DFT results

amorphous InGaZnO4 of low density (5.53 g/cm³), 24 Zn atoms, defect-free, quenched sample 8; r2SCAN (remark: not checked against measurements; a learned potential made the glass); mean Zn 1s core-level binding-energy shift in the initial-state approximation for the 20 sites bonded to 4 O, with respect to the mean of all Zn sites: -0.02 eV; mean Zn 1s core-level binding-energy shift in the initial-state approximation for the 3 sites bonded to 5 O, with respect to the mean of all Zn sites: 0.04 eV